DFT results

At the RPBE//rev-vdW-DF2 level, the reaction NH3* + O* → NH2* + OH* on Al/Cu-terminated η2-CuAl(001) (axes b < c < a) (remark: not checked against measurements) shows a reaction energy with each species adsorbed separately of -0.25 eV.